* Ge(001)-2x1:H, reaction Si3H8(g) + H* → Si2H5* + SiH4(g) (exchange with a surface group; the molecule's Si atom gives one of its own H atoms to the leaving group, and takes the surface's) at a surface Ge atom, 2.56 nm² supercell: transition-state theory on rev-vdW-DF2//r²SCAN+rVV10 (remark: not checked against measurements) log10 of the rate of crossing the barrier in s⁻¹ (from the gas at 1 Torr, per free site, 300 °C) -9.9, log10 of the rate of crossing the barrier in s⁻¹ (from the gas at 1 Torr, per free site, 400 °C) -8.2, log10 of the rate of crossing the barrier in s⁻¹ (from the gas at 1 Torr, per free site, 500 °C) -6.9, log10 of the rate constant of crossing the barrier in s⁻¹ (from the adsorbed state, 300 °C) -1.2, log10 of the rate constant of crossing the barrier in s⁻¹ (from the adsorbed state, 400 °C) 0.9, log10 of the rate constant of crossing the barrier in s⁻¹ (from the adsorbed state, 500 °C) 2.5
* InSb (space group F-43m) doped with 9.0×10²⁰ cm⁻³ Ge occupying 6.25% of the In sublattice, ordered doping with neutral centers, lattice parameters constrained to undoped r2SCAN+rVV10 values, excluding spin-orbit coupling: DFT (r2SCAN) (remark: not checked against measurements; the sampled k-points may miss some valleys) Fermi level above the conduction band edge (undoped host with as many electrons in jellium) 1.076 eV
* Al2O3 with an amorphous structure, one triplet O2 molecule, single-cell bottleneck, center-to-nearest-atom distance 1.27 Å in the pristine glass, closest gas–glass approach 2.14 Å between O and O: r²SCAN on r²SCAN+rVV10 geometries (remark: not checked against measurements; a learned potential made the glass; bonds of the glass change; the search can miss sites where the gas takes an electron or reacts; for the intact gas, which may also react with the glass; the gas only turns or shifts at the saddle; the gas is partly an ion, which semilocal DFT favours; the barrier is only a lower bound for its path; a lower path may be missing) barrier to permeation (highest point of the easiest path through the glass, relative to the free gas) 5.10 eV, barrier to diffusion (highest point of the easiest path through the glass, relative to the lowest site) 4.35 eV
* monoclinic Ga2O3, Ga-site Ti next to the Ga vacancy, charge +1, spin 1/2, on the Ga site with 4 O at a mean 1.84 Å and the Ga site with 4 O at a mean 1.84 Å, about C2 symmetry, nucleus: O with 4 Ga at 1.88 to 2.10 Å, 2.79 Å from the atom with the most spin, mean of 2 alike: hybrid DFT (HSE06) (remark: the ground state is unsure; may be spin-contaminated) isotropic ¹⁷O hyperfine coupling a -3.12 MHz, axial ¹⁷O hyperfine coupling b (A∥ = a + 2b) -4.05 MHz, quadrupole coupling eQVzz/h of ¹⁷O -2.31 MHz, field-gradient asymmetry η 0.40, net spin on the atom (in its Voronoi cell) 0.020 electrons, net s spin on the atom (in its PAW sphere) 0.001 electrons
* Al(C2H5)3 on the clean Cu(100) surface, molecularly adsorbed at 0.99 per nm²: vdW-DF2 (remark: the same calculation in r2SCAN+rVV10 missed its lab check; counts from the monomer, though the vapour can be largely dimers) adsorption energy (negative if bound) -0.69 eV
* ferroelectric HfO2 (space group Pca2_1) doped with yttrium at 12.5% of the cation sites in clusters of neighboring atoms and compensated by vacancies at 3.12% of the oxygen sites, unstressed, Hf28Y4O62 simulation cell, polarization switching of 32 f.u. along the lowest unconstrained path identified: DFT (PBEsol) (remark: not checked against measurements) switching barrier 23.7 meV per formula unit
* clean TiN(100) surface after addition of 8.4 O/nm², recoil ejection of TiO from the surface, one trajectory at a recoil energy of 13.85 eV, collective outward-normal kick to TiO including bridging ligands, 5 Ti-N and 1 O-Ti surface bonds, Ti 1.80 Å below the highest atom, 0.71 nm² cell, 0 K: r²SCAN molecular dynamics magnetic moment within the TiO's atomic spheres (at 83.65 fs) 0.98 μB, magnetic moment within the TiO's atomic spheres (at 104.53 fs) 1.03 μB, magnetic moment within the TiO's atomic spheres (at 124.18 fs) 1.07 μB, magnetic moment within the TiO's atomic spheres (at 152.25 fs) 1.12 μB, magnetic moment within the TiO's atomic spheres (at 183.1 fs) 1.14 μB
* dissociation of adsorbed SiHCl3 into adsorbed SiHCl2 and Cl on CO-precovered Ni/Si-terminated NiSi(111) (8.6 CO/nm²), supercell area of 1.16 nm²: harmonic transition-state theory on rev-vdW-DF2 (remark: this method missed its lab check on clean surfaces' barriers; the surface itself rearranges; the barrier may be too high, as the path starts above the reactants' lowest state; the layer rearranges into a higher form than its reference, and a lower one may exist; further bonds break past the saddle) log10 of the forward rate constant in s⁻¹ (200 °C) -12.1, log10 of the forward rate constant in s⁻¹ (300 °C) -7.8, log10 of the forward rate constant in s⁻¹ (400 °C) -4.8